1. α-cristobalite SiO2(101) with 4.9 single silanols per nm², band of the Mo-O stretch of O bonded to Mo (one mode per cell) at the reacting site before the step O-MoOCl3* + H2S → O-MoOCl2(SH)* + HCl (earlier: MoOCl4 binds at O-H and loses Cl as HCl), 1.6 nm² cell: rev-vdW-DF2 (remark: such values missed their lab check in r2SCAN+rVV10) harmonic wavenumber 1018 cm-1
2. clean (0001) surface of ruthenium, band of the C-H stretch of CH3 bonded to N (the higher in wavenumber of 2 such; 2 modes per cell) at the reacting site before the step NMe2* → MeN=CH2* + H* (earlier: NMe2 is adsorbed alone), simulation cell of 1.0 nm²: DFT-PBEsol (remark: such values missed their lab check in r2SCAN+rVV10) intensity-weighted ⟨ν̃_harm⟩ 2912 cm-1